formula, symmetry, case, theory, result
Zn4S3Te, No. 156, "(11-20) surface, 7.8 Å film", DFT-r2SCAN, electron affinity 3.22 eV
InP (indium monophosphide), -, "film with its surfaces parallel to the (110) planes, about 8 Å thick", DFT-PBEsol, density of states within about 0.2 eV of the Fermi level 0.342 states/eV per atom